SiO2(101) (α-cristobalite, 4.9 single silanols/nm²), loss peak (mostly the O-H stretch of weakly hydrogen-bonded OH bonded to Si; the higher in wavenumber of 2 such) in the infrared difference spectrum (after less before, reacting groups only, field normal to the surface, 20 cm-1 line width) of the step O-H* + RuCp2 → O-Ru(C5H5)* + CpH, cell area 1.6 nm²
functional: r2SCAN+rVV10
remark: not checked against measurements; the product may have lower forms
IR intensity loss per cell (equivalent single line of the same peak height): 7.6 km/mol